Within DD-r²SCAN, V_Hf-Ta_Hf in HfZrO4 (space group Pc) (an ordered alloy, in its lowest form at each charge) (remark: not checked against measurements) is found to have a minimum eigenvalue of the elastic dipole tensor P(q = -1), electron chemical potential at the VBM (positive for a defect that expands the host) of -7.5 eV, a P2 (principal elastic dipole components ordered P1 ≤ P2 ≤ P3, positive = expansive), q = -1, EF = E_VBM of 0.0 eV and a maximum principal elastic dipole, charge -1, EF − E_VBM = 0 (positive for expansion) of 7.0 eV. Mo on Ge's site in diamond-cubic Ge (space group Fd-3m) (in its lowest form at each charge) was studied in HSE06 (remark: the spin is unsure), where its minimum eigenvalue of the elastic dipole tensor P(q = -1), electron chemical potential at the VBM (positive for a defect that expands the host) equals 1.4 eV, its P2 (principal elastic dipole components ordered P1 ≤ P2 ≤ P3, positive = expansive), q = -1, EF = E_VBM equals 1.4 eV and its maximum principal elastic dipole, charge -1, EF − E_VBM = 0 (positive for expansion) equals 2.8 eV. Within DD-r²SCAN, N_O-La_Hf in HfSiO4 (space group I41/amd) (in its lowest form at each charge) (remark: the pair may not be bound; the supercell may bias an open shell's anisotropy; not checked against measurements) is found to have a minimum eigenvalue of the elastic dipole tensor P(q = -1), electron chemical potential at the VBM (positive for a defect that expands the host) of 28.8 eV, a P2 (principal elastic dipole components ordered P1 ≤ P2 ≤ P3, positive = expansive), q = -1, EF = E_VBM of 31.1 eV and a maximum principal elastic dipole, charge -1, EF − E_VBM = 0 (positive for expansion) of 33.8 eV. Zr_La-Si_La in hexagonal La2O3 (in its lowest form at each charge) was studied in DD-r²SCAN (remark: not checked against measurements), where its minimum eigenvalue of the elastic dipole tensor P(q = +2), electron chemical potential at the VBM (positive for a defect that expands the host) equals -23.6 eV, its P2 (principal elastic dipole components ordered P1 ≤ P2 ≤ P3, positive = expansive), q = +2, EF = E_VBM equals -19.7 eV and its maximum principal elastic dipole, charge +2, EF − E_VBM = 0 (positive for expansion) equals 3.2 eV. A Sc_Al center in rhombohedral perovskite LaAlO3 (in its lowest form at each charge) was studied in HSEsol (remark: rough, as the host's stress is far from linear; not checked against measurements), where its P_min (q = 0), lowest principal value of the elastic dipole tensor Pij (P > 0 for expansion) equals 14.5 eV, its middle principal value of the elastic dipole tensor Pij at q = 0 (positive = expands the crystal) equals 16.8 eV and its largest principal value of the elastic dipole tensor in charge state 0 (positive for lattice expansion) equals 16.8 eV. Mg on C's site next to O on C's site in C (space group Fd-3m) (in its lowest form at each charge) was studied in HSE06, where its minimum eigenvalue of the elastic dipole tensor P(q = -2), electron chemical potential at the VBM (positive for a defect that expands the host) equals 18.3 eV, its P2 (principal elastic dipole components ordered P1 ≤ P2 ≤ P3, positive = expansive), q = -2, EF = E_VBM equals 29.5 eV and its maximum principal elastic dipole, charge -2, EF − E_VBM = 0 (positive for expansion) equals 60.9 eV. Hf_Y-Ca_Y in C-type Y2O3 (in its lowest form at each charge) was studied in DD-r²SCAN (remark: the supercell may bias an open shell's anisotropy; not checked against measurements), where its minimum eigenvalue of the elastic dipole tensor P(q = +1), electron chemical potential at the VBM (positive for a defect that expands the host) equals -7.2 eV, its P2 (principal elastic dipole components ordered P1 ≤ P2 ≤ P3, positive = expansive), q = +1, EF = E_VBM equals -4.1 eV and its maximum principal elastic dipole, charge +1, EF − E_VBM = 0 (positive for expansion) equals -2.5 eV. Na_i-S_O in low quartz (SiO2) (in its lowest form at each charge) was studied in r²SCAN (remark: depends on the cell's size; not checked against measurements), where its minimum eigenvalue of the elastic dipole tensor P(q = -1), electron chemical potential at the VBM (positive for a defect that expands the host) equals 5.1 eV, its P2 (principal elastic dipole components ordered P1 ≤ P2 ≤ P3, positive = expansive), q = -1, EF = E_VBM equals 9.2 eV and its maximum principal elastic dipole, charge -1, EF − E_VBM = 0 (positive for expansion) equals 17.0 eV. Ge on Zr's site next to Y on Zr's site in monoclinic ZrO2 (space group P21/c) (in its lowest form at each charge) was studied in HSE06 (remark: the pair may not be bound; not checked against measurements), where its minimum eigenvalue of the elastic dipole tensor P(q = -3), electron chemical potential at the VBM (positive for a defect that expands the host) equals 12.0 eV, its P2 (principal elastic dipole components ordered P1 ≤ P2 ≤ P3, positive = expansive), q = -3, EF = E_VBM equals 18.6 eV and its maximum principal elastic dipole, charge -3, EF − E_VBM = 0 (positive for expansion) equals 29.5 eV. Within PBEsol, a Fe_i center in MgO (space group Fm-3m) (in the lowest form on its migration path) (remark: a rival form or path lies close; the supercell may bias an open shell's anisotropy; not checked against measurements) is found to have a P_min (q = 0), lowest principal value of the elastic dipole tensor Pij (P > 0 for expansion) of 21.9 eV, a middle principal value of the elastic dipole tensor Pij at q = 0 (positive = expands the crystal) of 22.2 eV and a largest principal value of the elastic dipole tensor in charge state 0 (positive for lattice expansion) of 38.1 eV. P on Si's site next to interstitial C in 4H-SiC (space group P63mc) (in its lowest form at each charge) was studied in HSE06 (remark: the spin is unsure; not checked against measurements), where its minimum eigenvalue of the elastic dipole tensor P(q = +1), electron chemical potential at the VBM (positive for a defect that expands the host) equals 8.2 eV, its P2 (principal elastic dipole components ordered P1 ≤ P2 ≤ P3, positive = expansive), q = +1, EF = E_VBM equals 9.0 eV and its maximum principal elastic dipole, charge +1, EF − E_VBM = 0 (positive for expansion) equals 28.2 eV. Within HSE06, a Pd_Ga center in cubic GaP (in its lowest form at each charge) (remark: not checked against measurements) is found to have a minimum eigenvalue of the elastic dipole tensor P(q = -2), electron chemical potential at the VBM (positive for a defect that expands the host) of -5.1 eV, a P2 (principal elastic dipole components ordered P1 ≤ P2 ≤ P3, positive = expansive), q = -2, EF = E_VBM of 2.1 eV and a maximum principal elastic dipole, charge -2, EF − E_VBM = 0 (positive for expansion) of 2.1 eV. Hf_Al-C_N in wurtzite AlN (in its lowest form at each charge) was studied in HSE06 (remark: not checked against measurements), where its minimum eigenvalue of the elastic dipole tensor P(q = -1), electron chemical potential at the VBM (positive for a defect that expands the host) equals 8.1 eV, its P2 (principal elastic dipole components ordered P1 ≤ P2 ≤ P3, positive = expansive), q = -1, EF = E_VBM equals 23.2 eV and its maximum principal elastic dipole, charge -1, EF − E_VBM = 0 (positive for expansion) equals 24.3 eV. Within HSE06, Ti_Ga-Li_Ga in monoclinic Ga2O3 (in its lowest form at each charge) (remark: the supercell may bias an open shell's anisotropy; not checked against measurements) is found to have a minimum eigenvalue of the elastic dipole tensor P(q = +1), electron chemical potential at the VBM (positive for a defect that expands the host) of 0.1 eV, a P2 (principal elastic dipole components ordered P1 ≤ P2 ≤ P3, positive = expansive), q = +1, EF = E_VBM of 4.0 eV and a maximum principal elastic dipole, charge +1, EF − E_VBM = 0 (positive for expansion) of 9.4 eV. V_N-S_N in θ-TaN (space group P-6m2) (in the lowest form on its migration path) was studied in r²SCAN (remark: a rival form or path lies close; not checked against measurements), where its lowest eigenvalue of the elastic dipole tensor (positive for lattice expansion) equals 19.4 eV, its second-largest principal component of the elastic dipole tensor (positive if the defect expands the lattice) equals 21.4 eV and its largest eigenvalue of the defect force-dipole tensor (positive when the defect expands the lattice) equals 21.4 eV. Os on Sn's site in rutile SnO2 (space group P42/mnm) (in its lowest form at each charge) was studied in r²SCAN (remark: the supercell may bias an open shell's anisotropy; not checked against measurements), where its minimum eigenvalue of the elastic dipole tensor P(q = +1), electron chemical potential at the VBM (positive for a defect that expands the host) equals -8.0 eV, its P2 (principal elastic dipole components ordered P1 ≤ P2 ≤ P3, positive = expansive), q = +1, EF = E_VBM equals -5.5 eV and its maximum principal elastic dipole, charge +1, EF − E_VBM = 0 (positive for expansion) equals -3.2 eV.